DFT results

EAM (force field) run on intermetallic TaWMo2 (Immm) finished: lowest optical phonon at the zone centre (negative if imaginary) = 136.9 cm⁻¹
MS-PBEl run on intermetallic YCo2Ni2Sn6 (Fmm2) (remark: doubtful: it includes the strain energy of another functional's geometry) finished: formation energy = -0.3 eV/atom
HSE06+D3(BJ) run on niobium telluride (NbTe2) (P-6m2), freestanding sheet, 3 monolayers finished: density of states within about 0.2 eV of the Fermi level = 0.784 states/eV per atom
vdW-DF-cx run on intermetallic IrAl5 (I4/mcm), neutral interstitial hydrogen atom, 24-site supercell, μ_Ir at the Ir-rich limit (remark: doubtful: it includes the strain energy of another functional's geometry) finished: formation energy = 0.0 eV
PBEsol run on TiAlNb2C4 (P-1), neutral Ti vacancy, 32-atom cell finished: density of states within about 0.4 eV of the Fermi level = 0.290 states/eV per atom
PBEsol run on CsAgO (I4/mmm), neutral Cs vacancy, 36-atom cell finished: net spin moment of the cell = 0.992 μB, largest spin moment on one atom = 0.102 μB
HSE06 run on yttrium silver silicide (Y3Ag2Si4) (C2/m), germanium-on-silicon substitution (next to 2 Ag and 1 Si), substitution level 1/12 finished: density of states within about 0.4 eV of the Fermi level = 0.282 states/eV per atom
r²SCAN run on intermetallic Sc14HfTi (Amm2), neutral native hafnium interstitial, vs. pure elements, 32 atoms/cell finished: formation energy = 1.7 eV
HSE06 run on InGaPAs (P222_1), antimony-on-arsenic substitution, substitution level 1/8 (remark: doubtful: it includes the strain energy of another functional's geometry) finished: substitution energy = 0.6 eV
LDA run on In2Te3 (R-3c) finished: calculated band gap = 0.0 eV [measured: In2Te3 (F-43m): band gap 1.0 eV (298 K)]
PET-OMat-S (machine-learned potential) run on Au3In3S3Te2Se (Cm) finished: formation energy = -0.2 eV/atom
r²SCAN run on zirconium titanium nitride (Zr5TiN6) (C2/m), neutral vacancy on the zirconium sublattice (site 2 of 3), vs. pure elements, 36 atoms/cell (remark: doubtful) finished: formation energy = 2.5 eV